DFT results

formula & symmetry & case & method & remark & surface energy [J/m2] \\
\hline
HfTiNiSi$_{3}$ & Amm2, orthorhombic & (010) face, slab thickness = 7.4 Å & MACE-MPA-0 (machine-learned potential) & - & 1.77 \\
LaRh$_{4}$Sn$_{6}$ & I-42m, tetragonal & (001) face, slab thickness = 14.4 Å & mBEEF & doubtful: it includes the strain energy of another functional's geometry & 1.05 \\
LaIrSbO6 & P312 & (11-20) surface, 7.9 Å film & HSE06 & doubtful: it includes the strain energy of another functional's geometry & 1.35 \\
Sr2In3Bi2 & C2/m & (110) surface, 14.2 Å film & optB88-vdW & doubtful: it includes the strain energy of another functional's geometry & 0.49 \\
PtCu3Zn & C2/m & (001) surface, 16.5 Å film & HSE06 & doubtful: it includes the strain energy of another functional's geometry & 1.26 \\
Pd$_{4}$Au$_{5}$ & I4/mmm, tetragonal & (100) face, slab thickness = 17.0 Å & HSE03 & doubtful: it includes the strain energy of another functional's geometry & 1.37 \\
Mn$_{3}$Fe$_{5}$ & R-3m, rhombohedral & (11-20) face, slab thickness = 4.8 Å & r²SCAN & doubtful: it includes the strain energy of another functional's geometry & 0.95 \\
MoGeSi & P4/mmm, tetragonal & (110) face, slab thickness = 6.9 Å & LDA & doubtful: it includes the strain energy of another functional's geometry & 2.31 \\